First-principles data

We ran transition-state theory on ωB97M-V//r2SCAN+rVV10 on H2 adsorbed on a full inhibitor layer of butanethiol (bound by BuSH + OH* → C4H9S* + H2O; 3.3 per nm²) on amorphous HfO2 with 6.7 OH/nm² (1.19 nm² cell, gas at 10 Pa) (remark: r2SCAN+rVV10 missed its lab check on layers' densities and losses; one patch of a glass that a learned potential made) and found that its log₁₀ of the equilibrium fractional surface coverage of the undissociated molecule at 250 °C, reactions excluded is -7.9.
We ran transition-state theory on r2SCAN+rVV10 on thiophene adsorbed on methylated a-SiO2 (SiOCH model) with 2.8 Si-CH3 and 1.4 OH per nm² (1.45 nm² cell, gas at 10 Pa) (remark: not checked against measurements; one patch of a glass that a learned potential made; the slab may have a lower form) and found that its log₁₀ of the equilibrium fractional surface coverage of the undissociated molecule at 250 °C, reactions excluded is -7.2.
We ran transition-state theory on r2SCAN+rVV10 on butanal adsorbed on clean (110) facet of W (1.13 nm² cell, gas at 10 Pa) and found that its log₁₀ of the equilibrium fractional surface coverage of the undissociated molecule at 250 °C, reactions excluded is 0.0.
We ran transition-state theory on HSE06-D3(BJ)//r2SCAN+rVV10 on H2O adsorbed on a full inhibitor layer of bis(dimethylamino)dimethylsilane (bound by SiMe2(NMe2)2 + H* → SiC4H12N* + C2H7N; 1.8 per nm²) on amorphous Al2O3 with 7.2 OH/nm² (1.11 nm² cell, gas at 10 Pa) (remark: r2SCAN+rVV10 missed its lab check on layers' densities and losses; one patch of a glass that a learned potential made; the slab has a lower form) and found that its log₁₀ of the equilibrium fractional surface coverage of the undissociated molecule at 250 °C, reactions excluded is -6.3.
When bis(cyclopentadienyl)dihydridomolybdenum adsorbed on a full inhibitor layer of butanethiol (bound by BuSH → C4H9S* + ½ H2; 5.6 per nm²), less one molecule per cell, on clean (100) surface of TiN (1.78 nm² cell, gas at 10 Pa) is calculated with transition-state theory on optB88-vdW//r2SCAN+rVV10 (remark: not checked against measurements; the reference layer relaxed to a lower form; with estimated vibrations), the log₁₀ of the equilibrium fractional surface coverage of the undissociated molecule at 250 °C, reactions excluded is -7.5.
When MoO2Br2 adsorbed on a full inhibitor layer of aniline (bound by aniline → C6H6N* + ½ H2; 2.6 per nm²) on bare Mo(110) (1.54 nm² cell, gas at 10 Pa) is calculated with transition-state theory on rev-vdW-DF2//r2SCAN+rVV10 (remark: not checked against measurements; the adsorbed precursor has a lower state, perhaps behind a barrier; the inhibitors move aside, over an unknown barrier; with estimated vibrations), the log₁₀ of the equilibrium fractional surface coverage of the undissociated molecule at 400 °C, reactions excluded is -8.2.
We ran transition-state theory on r2SCAN+rVV10 on (cyclopentadienyl)tris(dimethylamido)hafnium adsorbed on a full inhibitor layer of bis(dimethylamino)dimethylsilane (bound by SiMe2(NMe2)2 → SiC6H17N2* + ½ H2; 1.9 per nm²) on clean (0001) facet of Ru (1.57 nm² cell, gas at 10 Pa) (remark: not checked against measurements; with estimated vibrations) and found that its log₁₀ of the equilibrium fractional surface coverage of the undissociated molecule at 250 °C, reactions excluded is -8.5.
When Mo(CO)6 adsorbed on a full inhibitor layer of benzotriazole (bound by benzotriazole + NH2* → C6H4N3* + NH3; 3.4 per nm²) on amorphous Si3N4 with 4.3 NH2 and 4.3 NH per nm² (1.16 nm² cell, gas at 10 Pa) is calculated with transition-state theory on optB88-vdW//r2SCAN+rVV10 (remark: not checked against measurements; one patch of a glass that a learned potential made; the slab has a lower form; with estimated vibrations), the log₁₀ of the equilibrium fractional surface coverage of the undissociated molecule at 250 °C, reactions excluded is -5.6.
When tricarbonyl(trimethylenemethane)ruthenium adsorbed on a full inhibitor layer of butylphosphonic acid (bound by BuPO3H2 + OH* → PC4H10O3* + H2O; 5.6 per nm²) on Cu2O(100) slab with 5.6 bridge-bonded OH per nm² (native Cu oxide model) (1.43 nm² cell, gas at 10 Pa) is calculated with transition-state theory on HSE06-D3(BJ)//r2SCAN+rVV10 (remark: not checked against measurements; with estimated vibrations), the log₁₀ of the equilibrium fractional surface coverage of the undissociated molecule at 250 °C, reactions excluded is -10.9.
When bis(ethylcyclopentadienyl)ruthenium adsorbed on a full inhibitor layer of aniline (bound by aniline + OH* → C6H6N* + H2O; 2.7 per nm²) on amorphous TiO2 with 4.1 OH/nm² (1.46 nm² cell, gas at 10 Pa) is calculated with transition-state theory on optB88-vdW//r2SCAN+rVV10 (remark: not checked against measurements; one patch of a glass that a learned potential made; with estimated vibrations), the log₁₀ of the equilibrium fractional surface coverage of the undissociated molecule at 250 °C, reactions excluded is -1.4.
When HfI4 adsorbed on amorphous Ta2O5 with 4.7 OH/nm² (1.27 nm² cell, gas at 10 Pa) is calculated with transition-state theory on ωB97M-V//r2SCAN+rVV10 (remark: not checked against measurements; includes a surface proton's move; one patch of a glass that a learned potential made; the slab has a lower form), the log₁₀ of the equilibrium fractional surface coverage of the undissociated molecule at 250 °C, reactions excluded is 0.0.
We ran transition-state theory on optB88-vdW//r2SCAN+rVV10 on bis(ethylcyclopentadienyl)ruthenium adsorbed on a full inhibitor layer of pyridine (bound by pyridine → C5H4N* + ½ H2; 4.7 per nm²) on clean (111) facet of Cu (1.48 nm² cell, gas at 10 Pa) (remark: not checked against measurements; with estimated vibrations) and found that its log₁₀ of the equilibrium fractional surface coverage of the undissociated molecule at 250 °C, reactions excluded is -7.9.